| Formula | Symmetry | Case | Theory | Calculated lowest direct band-gap energy E_dir [eV] |
|---|---|---|---|---|
| HfSi3O8 | R3m | - | HSE06@PBE | 6.164 |
| MgBeZn2S4 | R3m | +2.4% uniaxial strain along [1-100] | DFT-PBE | 2.674 |
| ordered Hf₀.₅Zr₀.₅O₂ | Pc | - | BLYP | 4.223 |
| InGa₂PAs₂ | Imm2 | -2% biaxial strain in the (001) plane | HSE06@PBE | 1.145 |